DFT results

We ran WC on IrPS [P2_13] and found that its computed Eg^dir is 2.282 eV.
When PtTi3B4 [Pmmm] (constrained to the V3PtB4 lattice) is calculated with PBEsol, the resistivity ρ at 300 K is 36.7 μΩ·cm.
When Mg6Se2TeS3 [P1] is calculated with r2SCAN, the conduction-band effective mass is 0.24 m_e.
We ran PBEsol on MgAu2ZnAl [P3m1] and found that its density of states within about 0.2 eV of the Fermi energy is 0.242 states/eV per atom, its direction-averaged ωp is 6.153 eV, its Drude plasma frequency for light polarized in the basal plane is 6.247 eV, its c-axis Drude plasma frequency is 5.960 eV, its direction-averaged ρλ is 13.96 10⁻¹⁶ Ω m² and its ρλ perpendicular to the c-axis is 13.67 10⁻¹⁶ Ω m².
We ran HSE06 on KHClI [Pm] (at 4 GPa) and found that its computed electronic band gap is 4.64 eV.
We ran r2SCAN+D3(BJ) on Mo3S4SeTe [Cm] and found that its unit-cell parameter a is 13.06 Å, its b lattice parameter is 3.252 Å, its unit-cell edge length c is 9.974 Å, its density ρ is 5.839 g/cm^3, its ⟨dNN⟩ is 2.444 Å and its conventional unit cell angle β is 123.3 °.
We ran vdW-DF-cx on Al4Ag [C2/m] and found that its atomic volume is 16.6 Å³/atom.
When RbCsH2Se2 [P1] is calculated with r2SCAN, the mean high-frequency relative permittivity is 2.849 and the isotropically averaged refractive index n(λ → ∞) is 1.688.
We ran RPA@r2SCAN on Ni2PtMo [I4/mmm] and found that its energy relative to the I-4m2 phase is 56.09 meV per atom.
We ran HISS on AlB2-type HfB2 [P6/mmm] and found that its computed electronic band gap is 0.00 eV. Experiment gives it a band gap of 0 eV (a metal, no gap).
When ordered BeS0.5Se0.5 [P-4m2] (pressurized to 1.5 GPa) is calculated with HSE06, the computed electronic band gap is 3.35 eV.
When Sr2Ru4Si3Ge [Amm2] (at 5 GPa) is calculated with MACE-MPA-0 (machine-learned potential) (remark: without LO-TO splitting), the maximum zone-center phonon frequency (no LO-TO splitting) is 363 cm-1.
When Hf4S2Se5Te [P3m1] is calculated with BEEF-vdW, the density of states within about 0.4 eV of the Fermi energy is 0.200 states/eV per atom.
When Mg2RuAl [P63/mmc] is calculated with vdW-DF2, the density of states within about 0.2 eV of the Fermi energy is 0.495 states/eV per atom.
We ran r2SCAN on WHf2N3 [Immm] (constrained to the Hf2CrN3 lattice) and found that its computed electronic band gap is 0.00 eV.
When Lu3LaN2Se2F2 [Cm] (biaxial ε∥ = +1%, (010) plane) is calculated with DD-r2SCANH+SOC, the computed Eg^dir is 3.163 eV.
We ran OFR2 on In5Mg3Ir4 [P-43m] and found that its atomic volume is 20.4 Å³/atom.
When PdNb5 [Cmmm] (biaxial ε∥ = -1%, (010) plane) is calculated with r2SCAN+D3(BJ), the atomic volume is 16.9 Å³/atom.
When LaBaNO [R3m] (under biaxial strain of +1.5% in the (10-10) plane, other dimensions fixed) is calculated with TM, the elastic strain energy is 5.151 meV per atom and the ⟨σ∥⟩ (tension positive) is 2.921 GPa.
When SnPb2S3 [P2_1/m] is calculated with PBEsol, the atomic volume is 25.0 Å³/atom.
When CdZn3Be2Te6 [P1] is calculated with HSE06, the hole conductivity effective mass (directional harmonic mean) is 0.268 m_e and the BeCd2Te3–BeZn2Te3 mixing energy (Cc endmembers as reference) is 5.183 meV per atom.
When KRb3Br4F4 [Amm2] is calculated with r2SCAN, the mean high-frequency relative permittivity is 2.681 and the isotropically averaged refractive index n(λ → ∞) is 1.637.
When RuMnAs4 [P2/m] is calculated with vdW-DF-cx (remark: doubtful: it includes the strain energy of another functional's geometry), the formation enthalpy is -0.30 eV/atom.
We ran HLE17 on SrBaTi2N4 [P4mm] (remark: doubtful) and found that its hole conductivity effective mass (directional harmonic mean) is 1.017 m_e.
When ZnMg3CdS2Te3 [Cm] (biaxial ε∥ = -2.4%, (001) plane) is calculated with PBEsol, the atomic volume is 27.3 Å³/atom.
When IrRu2W [Cmcm] is calculated with PBEsol, the resistivity ρ at 300 K is 14.5 μΩ·cm.
We ran r2SCAN on AgTl2GaF6 [P-3m1] and found that its conduction-band effective mass is 0.69 m_e.
We ran PBEsol on SnSi2Ge3 [I-4m2] (ε_[001] = +2%, uniaxial) and found that its atomic volume is 23.7 Å³/atom.
We ran PBEsol on Cs2TeBr3Cl3 [Cm] (remark: doubtful: it relaxed to a cell whose proportions differ from the given one's by over 8%) and found that its K0 is 11 GPa.
We ran PBEsol on HfTi2Au9 [P-3m1] and found that its density of states within about 0.4 eV of the Fermi energy is 1.145 states/eV per atom, its spin polarization P close to the Fermi level is 29.39 %, its highest spin moment of any atom is 1.183 Bohr magnetons and its TiAu3–HfAu3 mixing energy (Pm-3m endmembers as reference) is -2.608 meV per atom.
When In2Cu2Ni3Co [Fmmm] is calculated with PET-OMat-S (machine-learned potential), the formation enthalpy is 0.01 eV/atom.
When CuAsS [P-3m1] (constrained to the CuAsSe lattice) is calculated with r2SCAN+SOC, the density of states within about 0.2 eV of the Fermi energy is 0.300 states/eV per atom.